Calculated properties

[r2SCAN+rVV10] BaPdBi2 [Cmcm]: electrons per atom (filled shells, Ba 5p) = 6.0, band centre from the Fermi level (filled shells, Ba 5p) = -14.08 eV, electrons per atom (filled shells, Pd 4d) = 9.4, band centre from the Fermi level (filled shells, Pd 4d) = -3.18 eV, electrons per atom (filled shells, Bi 6s) = 1.8, band centre from the Fermi level (filled shells, Bi 6s) = -11.09 eV
[r2SCAN meta-GGA] Mo5Al [C2/m, #12]: electrons per atom (filled shells, Mo 4d) = 5.2, band centre from the Fermi level (filled shells, Mo 4d) = -2.53 eV, electrons per atom (filled shells, Al 3p) = 2.2, band centre from the Fermi level (filled shells, Al 3p) = -3.08 eV
[r2SCAN meta-GGA] Ce2MnN3 [Immm]: electrons per atom (filled shells, Ce 5d) = 1.7, band centre from the Fermi level (filled shells, Ce 5d) = -3.35 eV, electrons per atom (filled shells, Ce 4f) = 1.0, band centre from the Fermi level (filled shells, Ce 4f) = -1.26 eV, electrons per atom (filled shells, Mn 3d) = 5.2, band centre from the Fermi level (filled shells, Mn 3d) = -3.30 eV
[r2SCAN meta-GGA] KNaNbOF5 [Pna21, #33]: electrons per atom (filled shells, K 3p) = 6.0, band centre from the valence band top (filled shells, K 3p) = -9.58 eV, electrons per atom (filled shells, Nb 4d) = 2.3, band centre from the valence band top (filled shells, Nb 4d) = -2.86 eV, electrons per atom (filled shells, O 2p) = 4.7, band centre from the valence band top (filled shells, O 2p) = -0.31 eV
[r2SCAN meta-GGA] LaYSc2S4 [P2/m, #10]: electrons per atom (filled shells, La 5d) = 2.3, electrons per atom (filled shells, La 4f) = 0.2, band centre from the Fermi level (filled shells, La 4f) = -2.62 eV, electrons per atom (filled shells, Y 4d) = 2.1, electrons per atom (filled shells, Sc 3d) = 1.9, band centre from the Fermi level (filled shells, Sc 3d) = -3.44 eV
[r2SCAN+rVV10] C28H28N2O4 [P-1, #2]: electrons per atom (filled shells, C 2p) = 2.8, band centre from the valence band top (filled shells, C 2p) = -5.29 eV, electrons per atom (filled shells, H 1s) = 0.7, band centre from the valence band top (filled shells, H 1s) = -5.97 eV, electrons per atom (filled shells, O 2p) = 4.4, band centre from the valence band top (filled shells, O 2p) = -5.11 eV
[r2SCAN meta-GGA] SrPd2Sn3 [C2/m, #12]: electrons per atom (filled shells, Pd 4d) = 9.4, band centre from the Fermi level (filled shells, Pd 4d) = -3.34 eV, electrons per atom (filled shells, Sn 5s) = 1.5, band centre from the Fermi level (filled shells, Sn 5s) = -7.41 eV, electrons per atom (filled shells, Sn 5p) = 2.8, band centre from the Fermi level (filled shells, Sn 5p) = -3.16 eV
[r2SCAN meta-GGA] Ba2AlSn3 [Cm, #8]: electrons per atom (filled shells, Ba 5p) = 6.0, band centre from the Fermi level (filled shells, Ba 5p) = -14.02 eV, electrons per atom (filled shells, Al 3p) = 2.5, band centre from the Fermi level (filled shells, Al 3p) = -2.53 eV, electrons per atom (filled shells, Sn 5s) = 1.5, band centre from the Fermi level (filled shells, Sn 5s) = -7.51 eV